DFT results

## ZrF4(-111) in the β phase, reaction Zr* + 4 F* + 3 Hacac(g) → Zr vacancy + ZrF(acac)3(g) + 3 HF(g) at a top Zr atom (originally bonded to 6 F), A = 1.80 nm² per surface cell
rev-vdW-DF2//r²SCAN+rVV10 results
remark: r2SCAN+rVV10 missed its lab check on which materials etch
overall reaction energy per atom removed: 2.12 eV